Simulation summary

| compound | symmetry | system | theory | remark | result |
|---|---|---|---|---|---|
| S3SeVW | P3m1, No. 156 | +1% biaxial strain parallel to (0001) | HSE06+D3(BJ) | - | D(E) averaged from about 0.2 eV below to about 0.2 eV above E_F 0.062 states/eV per atom; spin polarization ratio near the Fermi energy 59.08 %; largest atomic spin magnetic moment 1.097 μB; E_strained − E_unstrained 2.144 meV atom⁻¹; mean in-plane stress σ_∥ (positive = tensile) 2.143 GPa |
| Ge2HgNiY | I-4m2, No. 119 | +1.5% biaxial strain parallel to (001) | HSE06 hybrid DFT | - | D(E) averaged from about 0.2 eV below to about 0.2 eV above E_F 0.193 states/eV per atom; E_strained − E_unstrained 4.113 meV atom⁻¹; mean in-plane stress σ_∥ (positive = tensile) 2.188 GPa |
| AuLiPtTi | I-4m2, No. 119 | lattice fixed to that of TiPtAuCu | HSE06 hybrid DFT | doubtful: the average over energy may be far from the value at the Fermi level itself, and can even change the other way | D(E) averaged from about 0.2 eV below to about 0.2 eV above E_F 0.204 states/eV per atom |
| CaPtSrZn | F-43m, No. 216 | - | DFT-LDA | - | D(E) averaged from about 0.2 eV below to about 0.2 eV above E_F 0.677 states/eV per atom; ⟨v_F⟩ 6.251 10⁵ m/s |